{"compound": "tetragonal TiMoN", "space_group": "#109", "system": "-1.2% axial strain in the [100] direction", "method": "DFT-PBEsol", "lattice constant c [Å]": 8.154, "density [g/cm³]": 7.386, "mean distance to the nearest neighbour [Å]": 2.038, "shortest distance from N to its first shell of neighbours [Å]": 2.018, "longest distance from N to its first shell of neighbours [Å]": 2.103, "mean transverse strain [%]": 0.615}
{"compound": "Sc2SSeTe", "system": "2D sheet", "method": "DFT (LDA)", "electron affinity [eV]": 4.89}
{"compound": "cubic LaAlO3", "space_group": "Pm-3m", "system": "-3% biaxial strain in the (110) plane", "method": "SCAN", "energy relative to the unstrained cell [meV/atom]": 32.01, "mean in-plane stress, positive in tension [GPa]": -16.29}
{"compound": "Sc4In2GaAlN8", "space_group": "Cm", "system": "+3% uniaxial strain along [010]", "method": "MACE-MPA-0+D3(BJ) (machine-learned potential)", "volume [Å³/atom]": 11.2}
{"compound": "CsCl-type ZrRu", "system": "+2.4% (001) biaxial strain", "method": "DFT-PBE", "remark": "without LO-TO splitting", "highest zone-center phonon frequency [cm-1]": 170}
{"compound": "trigonal ordered Mg0.5Zn0.5Te", "space_group": "#156", "system": "+3% (11-20) biaxial strain", "method": "HSE06@PBE", "calculated band gap [eV]": 1.86}
{"compound": "rhombohedral LaY2ScO6", "space_group": "#146", "method": "DFT-PBE", "mean electron effective mass [m_e]": 0.89}
{"compound": "orthorhombic ordered CdS0.8Se0.2", "space_group": "#44", "system": "-2.4% axial strain in the [001] direction", "method": "PET-MAD-S 1.6 (machine-learned potential)", "volume [Å³/atom]": 25.9}